Simulation summary

| Compound | Space group | System | Theory | Remark | Result |
|---|---|---|---|---|---|
| Hf5NbRu6 intermetallic | Immm | (001) slab, thickness t = 20.3 Å | hybrid DFT (HSE06) | doubtful: it includes the strain energy of another functional's geometry | surface energy γ 2.32 J m-2 |
| Ti2TaSb (titanium tantalum antimonide) | P42/mmc | neutral antimony vacancy, supercell size: 32 atoms | rev-vdW-DF2 | - | DOS near EF (about ±0.4 eV) 1.379 states/eV per atom |
| Fe3Pt2 intermetallic | - | (001)-oriented film, ~9 Å thick ({100} of the parent cubic lattice), outermost Fe replaced by Ru | vdW-DF-cx+SOC | - | DOS near EF (about ±0.2 eV) 1.436 states/eV per atom; maximum site-projected spin moment 2.824 Bohr magnetons; highest atom-resolved orbital moment mL in absolute value 0.095 Bohr magnetons |
| ordered Cd0.75Hg0.25Te | Pmm2 | neutral tellurium vacancy (next to 2 Cd and 2 Hg), supercell size: 32 atoms | hybrid DFT (HSE06) | - | average displacement of first-nearest-neighbor atoms away from the defect site -0.064 Å; largest displacement magnitude among host-lattice atoms 0.943 Å |
| HfNiSi3 (hafnium nickel silicide) | Cmmm | (100) slab, thickness t = 7.7 Å | DFT (PBEsol) | - | WF 4.62 eV |
| La8P4SeS2 | C2/m | - | BEEF-vdW | - | cell volume per atom 28.8 Å^3/atom |
| AgIn5 intermetallic | P4/mmm | (110) slab, thickness t = 9.2 Å | DFT (r2SCAN) | doubtful | DOS near EF (about ±0.2 eV) 0.415 states/eV per atom |
| PdSbF6 | Fm-3m | neutral Sb vacancy, 32-atom cell | PBEsol+DMFT | - | maximum PM-phase persistent d-shell moment 1.909 Bohr magnetons; max. d-shell μ_inst 1.933 Bohr magnetons |
| Hf4IrAs (hafnium iridium arsenide) | P4/mcc | (101) slab, thickness t = 6.3 Å | DFT (LDA) | doubtful: it includes the strain energy of another functional's geometry | surface energy γ 2.13 J m-2 |
| RbFeMo2O8 (rubidium iron molybdenum oxide) | P-3 | (10-10) slab, thickness t = 4.9 Å | HSEsol | not the ground state | maximum site-projected spin moment 2.619 Bohr magnetons |
| MgPd4Zn3 | P4/mmm | neutral Mg vacancy, 32-atom cell, from the pure elements | SevenNet-l3i5 (machine-learned potential) | - | ΔEf 1.87 eV |
| MgSc3O | Pm-3m | neutral Mg-on-Sc antisite, 40-atom cell | DFT (r2SCAN) | - | DOS near EF (about ±0.4 eV) 0.626 states/eV per atom |
| SrZn3Ga2 intermetallic | P6/mmm | neutral strontium vacancy, 36-atom supercell, elemental reference states | vdW-DF3-opt1 | doubtful: it includes the strain energy of another functional's geometry | ΔEf 2.36 eV |
| MgPt3Ga3 intermetallic | R-3 | (0001) slab, thickness t = 11.5 Å | DFT (r2SCAN) | - | mean nearest-neighbor separation 2.512 Å; slab thickness d between the centres of the outermost atoms 10.53 Å; separation of the closest pair of atoms 2.468 Å |
| SnGeTe2 | Cm | (010) surface, 10.7 Å film | DFT (PBEsol) | - | ionization potential 4.57 eV |
| PbFAt | P4/nmm | sheet, 2 layers | r²SCAN+rVV10 | - | mean nearest-neighbor separation 2.848 Å; thickness excluding van der Waals radii 15.75 Å; average interlayer spacing 9.455 Å |
| rocksalt ZrN | Fm-3m | indium at the zirconium position, 1 out of 16 | DFT (r2SCAN) | - | lattice parameter a 4.593 Å; avg. dopant–NN distance (6 neighbors) 2.294 Å; volume change per atom 0.461 % |
| Rh2Pd | P-3m1 | (0001) surface, 6.6 Å film | DFT (r2SCAN) | - | WF 5.18 eV |
| Nb3Ir intermetallic | Pm-3n | tantalum at the niobium position, 1 out of 24 | DFT (PBEsol) | - | DOS near EF (about ±0.4 eV) 0.755 states/eV per atom |
| Hf2S3Se | Pm | sheet, 2 layers | rVV10 | - | electron affinity χ 5.20 eV |
| Sc5Ge3 (scandium germanide) | Fmmm | neutral scandium vacancy (11-fold site), supercell size: 32 atoms | r²SCAN+D3(BJ)-ATM | - | DOS near EF (about ±0.4 eV) 0.842 states/eV per atom |
| Ba2Hf3O8 (barium hafnium oxide) | C2/m | phosphorus at the oxygen position (site 1 of 3), 1 out of 16 | hybrid DFT (HSE06) | - | computed largest energy gap near the Fermi level 2.275 eV; computed occupied-unoccupied gap 1.093 eV; total magnetization of the cell 1 Bohr magnetons; maximum site-projected spin moment 0.342 Bohr magnetons |
| W2Cr intermetallic | Cmcm | (001) slab, thickness t = 6.5 Å | MS-PBEl | - | DOS near EF (about ±0.2 eV) 0.949 states/eV per atom |
| Ta2VO6 (tantalum vanadium oxide) | P-31m | neutral hydrogen interstitial, 27-atom supercell, elemental reference states | hybrid DFT (HSE06) | doubtful: it includes the strain energy of another functional's geometry | ΔEf 0.91 eV |